1. Pt-Ni compound Pt4Ni5, (100) surface slab, roughly 8 Å in thickness, a {110} face of the cubic parent, outermost nickel substituted with cobalt: HSE06 (remark: doubtful: the cells may be in different spin or electronic states, so their differences needn't come from the stated change) magnetization M 0.92 μ_B/atom
2. Ti2Ga3 in P4/m: PBEsol DOS within ~0.2 eV of E_F 0.537 states/eV per atom
3. A15 Fe in Pm-3n, (001) surface, 5.0 Å film: r2SCAN magnetization M 2.87 μ_B/atom
4. yttrium antimonide (Y3Sb) in P1: PBEsol lattice constant a 6.037 angstrom, b 9.227 angstrom, lattice constant c 9.227 angstrom
5. hafnium cobalt phosphide (Hf4CoP) in P4/mcc, (101)-oriented surface, 6.1 Å thick layer: r2SCAN DOS within ~0.2 eV of E_F 0.822 states/eV per atom
6. magnesium mercury sulfide (MgHg2S3) in Imm2: HSE06 cell volume per atom 24.8 Å3/atom
7. Ta-Mo compound Ta5Mo in Cmmm: N12 cell volume per atom 17.3 Å3/atom
8. K4ICl3 in Pm-3m: LDA theoretical E_gap 4.44 eV
9. TiLaP2O8 in C2: r2SCAN+rVV10 maximum site-projected spin moment 0.743 μ_B
10. gadolinium copper oxide (GdCuO3) in Pnma: PBEsol (remark: doubtful: the gap is so narrow that the bands may be crossed or inverted) theoretical E_gap 0.08 eV
11. RuBaO4F in C2/m: r2SCAN maximum site-projected spin moment 0.451 μ_B
12. LaTaN2O in Pmc21: PBEsol K_0 185 GPa
13. cesium mercury tin telluride (Cs2HgSnTe4) in I-42m, (100)-oriented surface, 13.5 Å thick layer: r2SCAN ionisation energy 5.28 eV
14. HfTiMoNi, (110) film, about 9 Å thick, with Pt for the outermost Ni: PBEsol work function 4.56 eV
15. Ga4NP3 in P3m1, neutral P-on-Ga antisite (site 2 of 4), 32-atom cell, from the pure elements: PBEsol E_form 1.31 eV
16. CdAs2 (cadmium diarsenide) in P4_12_12, (001)-oriented surface, 5.1 Å thick layer: HSE06 surface energy σ 0.31 J/m²